Simulation summary

Compound & Case & Theory & Remark & Result \\
\hline
pair of neutral Ne and Mg atoms in vacuum & most stable electronic state found within the spin-unrestricted approach & scalar-relativistic r2SCAN & - & ⟨S²⟩ at 0.35 Å 2.03; ⟨S²⟩ at 0.4 Å 2.03; ⟨S²⟩ at 0.45 Å 2.03; ⟨S²⟩ at 0.5 Å 2.03; ⟨S²⟩ at 0.6 Å 2.02; ⟨S²⟩ at 0.7 Å 2.02 \\
F-covered monoclinic ZrO$_{2}$($\bar{1}$11), 18.0 F atoms/nm² & reaction Zr(acac)2* + 2 F* → Zr vacancy + ZrF2(acac)2(g) at a top Zr atom (originally bonded to already come out onto the surface, 6.4 Å from its site, and has 6 F), after surface restructuring, in a cell of 1.33 nm² & RPBE//r2SCAN+rVV10 & not checked against measurements; crowded by its periodic images; includes a rearrangement of the surface; the surface has many rebuilt forms, and lower ones may exist; the surface is metastable, as it has a lower form & energy change on desorption of the etch product 0.54 eV \\
a-Ir$_{20}$Al$_{80}$ & structure obtained by quenching the liquid & r2SCAN on PBEsol geometries & a learned potential made the glass & total DOS per atom at the Fermi energy 0.27 states/(eV atom) \\
the reaction SiH2CH3* → CH3* + SiH2* on Ru(0001) & - & harmonic transition-state theory on RPBE//rev-vdW-DF2 & the barrier may be far too high, as the path may not begin at the reactant's lowest pose & lg(k$_{rev}$/s⁻¹) at 300 °C, site-normalised, unit coverages 7.6 \\